r2SCAN ΔSCF on r2SCAN+rVV10 geometries predicts that a surface Ru atom (bonded to O and 9 Ru, and to Sn of the adsorbate; 1.1 Å below the adsorbate-free surface's top heavy atom) beside intact adsorbed Sn(NMe2)4 on Ru(0001)-p(2×2)-O (θ = 1/4, hcp sites) (coverage 0.99 per nm²) (remark: its lab check passed, but had no case like this; at best metastable, as a reacted form is lower; a bond of the surface opens) has a core-level Ru 3d5/2 binding energy (from the Fermi level, calibrated to one measured line) of 279.98 eV, a core-level Ru 3d5/2 binding-energy shift (relative to the substrate's own line) of -0.01 eV, an initial-state part of the Ru 3d5/2 shift (relative to the substrate's own line) of 0.02 eV and a final-state (screening) part of the Ru 3d5/2 shift (relative to the substrate's own line) of -0.03 eV.